[rev-vdW-DF2//r2SCAN+rVV10] bare InAs(111)B-(2×2), neutral Zn atom on In's site, surface cell area 1.92 nm² (remark: r2SCAN+rVV10 missed its lab check): segregation energy from the sixth atomic layer to the second atomic layer (negative if favourable) = 0.09 eV, segregation energy from the sixth atomic layer to the fourth atomic layer (negative if favourable) = 0.05 eV